Computed values

crystal; symmetry; theory; remark; result
Ca2ScSbO6; P21/c; HSE06 hybrid DFT; -; "calculated direct band gap 5.98 eV; calculated band gap in the presence of spin-orbit coupling 5.79 eV"
TlGe3SbTe5; Cm, #8; HSE06 hybrid DFT; -; "calculated direct band gap 0.69 eV; calculated band gap in the presence of spin-orbit coupling 0.34 eV; ρ 6.40 g/cm3; energy relative to competing phases 45 meV/atom"
InSbTe4; Cmc21, #36; HSE06 hybrid DFT; -; "calculated direct band gap 0.56 eV; calculated band gap in the presence of spin-orbit coupling 0.43 eV"
Er3Cu3Sb4; I-43d, #220; HSE06 hybrid DFT; 4f levels left out; calculated direct band gap 0.73 eV